Calculated properties

Crystal; Space group; System; Method; Remark; Result
La₂Pd₆B; P-3m1, trigonal; (0001)-oriented surface, 21.2-Å-thick slab; HSE12s; -; theoretical electronic band gap 0.0 eV
Nb₃W₂Mo₄; P-3m1, trigonal; -; PET-MAD-S 1.6 (machine-learned potential); without LO-TO splitting; top zone-centre optical mode 211 cm^-1
MgYbGa₄; P-6m2, hexagonal; (11-20)-oriented surface, 4.4-Å-thick slab; SevenNet-0 (machine-learned potential); doubtful: the cells may differ in a second way, such as a distortion that only some of them made, so their differences needn't come from the stated change; surface energy 0.7 J/m2
Nb3VRu4; P4/mmm; neutral V vacancy, 32-atom cell, from the pure elements; r²SCAN+rVV10; -; energy of formation 2.4 eV
YLu₃Sc₄In₂N₁₀; C2, monoclinic; -; r²SCAN; -; average volume per atom 13 A^3/atom
FeTi₂Si₂; P4/mbm, tetragonal; -; r²SCAN; -; average volume per atom 14 A^3/atom
MgPtAs; F-43m; (110) surface, 8.6 Å film; HSE06; -; electron work function 4.2 eV
Rh₅Ni₄; I4/mmm, tetragonal; (101)-oriented surface, 9.9-Å-thick slab; PBEsol; -; surface energy 2.6 J/m2
In2GaBAs4; Pmm2; neutral As-on-In antisite, 32-atom cell; TPSSh; -; theoretical occupied-unoccupied gap 0.000 eV
Zr₂Ni₁₂Si₇; P-3, trigonal; antimony atom occupying a silicon lattice site (6-fold site), 1 out of 14; r²SCAN; -; mean density of states in a window of roughly ±0.4 eV centred on EF 0.516 states/eV per atom
K₂Na₂SeTe; P4mm, tetragonal; -; PET-OMat-S (machine-learned potential); -; average volume per atom 33 A^3/atom
Co5GaAl4; P4/mmm; (110) surface, 8.0 Å film; HSE06; -; electron work function 4.7 eV
dicalcium germanate (Ca₂GeO₄); Fddd, orthorhombic; indium atom occupying a germanium lattice site, 1 out of 4; HSE12; -; "theoretical largest spacing between adjacent energy levels near the Fermi level 4.033 eV; theoretical occupied-unoccupied gap 1.169 eV; net spin magnetisation per cell 1 μ_B; maximum atom-resolved spin moment 0.238 μ_B"
K₂NaI₃; Immm, orthorhombic; -; PBEsol; -; average volume per atom 39 A^3/atom
AuInTe2; -; neutral Au vacancy in a sheet, 32-atom cell, from the pure elements; HSE06; -; energy of formation 1.1 eV
In₃Ga₃PSb₅; Pmm2, orthorhombic; neutral phosphorus antisite on the antimony site (site 1 of 3), relative to the pure elements, supercell of 24 atoms; HSE06; doubtful: it includes the strain energy of another functional's geometry; energy of formation -0.2 eV
Ca₂Sc₂Sb₂P; I4/mmm, tetragonal; neutral calcium-site vacancy, relative to the pure elements, supercell of 35 atoms; HSE06; doubtful: it includes the strain energy of another functional's geometry; energy of formation 1.0 eV
Fe₃CoAl₄; P4/mmm, tetragonal; indium atom occupying an aluminum lattice site (next to 4 Co and 4 Fe), 1 out of 16; PBEsol; -; "unit-cell parameter a 2.857 angstrom; lattice parameter c 11.44 angstrom; avg. dopant–NN distance (8 neighbors) 2.552 angstrom; atomic volume change ΔΩ/Ω0 1.921 %"
Sr2RuCo3Ge4; C222; Au substituting for Co (site 2 of 3), 1 in 9; PBEsol; doubtful: it relaxed to a cell whose proportions differ from the given one's by over 8%; "mean density of states in a window of roughly ±0.4 eV centred on EF 0.591 states/eV per atom; spin polarization near the Fermi level 4.30 %; net spin magnetisation per cell 1.895 μ_B; maximum atom-resolved spin moment 0.726 μ_B"
Ba₃ZrTa₂O₉; P4/mmm, tetragonal; neutral interstitial zirconium, relative to the pure elements, supercell of 30 atoms; r²SCAN-L; doubtful: it includes the strain energy of another functional's geometry; energy of formation 7.3 eV
RuAsTe; P2₁/c, monoclinic; (001)-oriented surface, 8.8-Å-thick slab; HLE16; -; electron work function 5.6 eV
Sc₂PBi; R-3m, rhombohedral; neutral hydrogen interstitial defect, relative to the pure elements, supercell of 28 atoms; r²SCAN+D3(BJ)-ATM; -; energy of formation 0.7 eV
In₆N₄PAs; P3m1, trigonal; neutral arsenic antisite on the indium site (site 5 of 6), periodic cell with 36 atoms; r²SCAN; -; "avg. 1NN radial relaxation around the defect (+ outward, − inward) -0.034 angstrom; largest atomic shift in the host crystal 0.255 angstrom"
tungsten digermanide (WGe₂); I4/mmm, tetragonal; lead atom occupying a tungsten lattice site, 20% Pb doping; LDA; -; mean density of states in a window of roughly ±0.4 eV centred on EF 0.380 states/eV per atom